Calculated properties

Crystal, Symmetry, System, Functional, Remark, Result
sinoite (disilicon dinitride oxide), -, "carbon–carbon defect pair (C_N–C_N), charge 0, spin 1, about C1 symmetry, nucleus: N with 3 Si at 1.72 to 1.73 Å, 2.83 Å from the atom with the most spin", r²SCAN on HSE06 geometries, in a test radical the isotropic part was over 25% off the all-electron value, isotropic ¹⁴N hyperfine coupling a 4.28 MHz; axial ¹⁴N hyperfine coupling b (A∥ = a + 2b) 0.93 MHz
wurtzite aluminium nitride, "P63mc, No. 186", "hafnium–calcium defect pair (Hf_Al–Ca_Al), charge -1, spin 1/2, about C1 symmetry, nucleus: N with 4 Al at 1.87 to 1.90 Å, 3.59 Å from the atom with the most spin", HSE06, -, isotropic ¹⁴N hyperfine coupling a 20.1 MHz; axial ¹⁴N hyperfine coupling b (A∥ = a + 2b) 1.46 MHz; quadrupole coupling eQVzz/h of ¹⁴N -0.29 MHz; field-gradient asymmetry η 0.81; net spin on the atom (in its Voronoi cell) 0.041 electrons; net s spin on the atom (in its PAW sphere) 0.006 electrons
wurtzite GaN, P63mc, "Be on Ga's site next to a vacancy of Ga, charge -2, spin 1, about C1 symmetry, nucleus: N with 1 Be at 1.76 Å and 2 Ga at 1.92 to 1.93 Å, with the most spin", PBEsol on HSE06 geometries, -, isotropic ¹⁴N hyperfine coupling a 11.2 MHz; axial ¹⁴N hyperfine coupling b (A∥ = a + 2b) 16.7 MHz; quadrupole coupling eQVzz/h of ¹⁴N 3.42 MHz; net spin on the atom (in its Voronoi cell) 0.744 electrons
BN (boron nitride), "F-43m, No. 216", "vacancy–oxygen defect pair (V_B–O_N), charge +1, spin 3/2, about C3v symmetry, nucleus: N with 4 B at 1.56 to 1.57 Å, 2.41 Å from the atom with the most spin, mean of 6 alike", PBEsol on HSE06 geometries, a state with opposed spins is lower; not HSE06's ground state, isotropic ¹⁴N hyperfine coupling a 2.03 MHz; axial ¹⁴N hyperfine coupling b (A∥ = a + 2b) 0.97 MHz; quadrupole coupling eQVzz/h of ¹⁴N 0.30 MHz; net spin on the atom (in its Voronoi cell) 0.051 electrons
beta-trisilicon tetranitride, -, "mercury substitutional on silicon, charge 0, spin 1, about Cs symmetry, nucleus: N with 2 Si at 1.65 to 1.67 Å and 1 Hg at 2.04 Å, 3.45 Å from the atom with the most spin, mean of 2 alike", r²SCAN on HSE06 geometries, in a test radical the isotropic part was over 25% off the all-electron value, isotropic ¹⁴N hyperfine coupling a 3.04 MHz; axial ¹⁴N hyperfine coupling b (A∥ = a + 2b) 2.44 MHz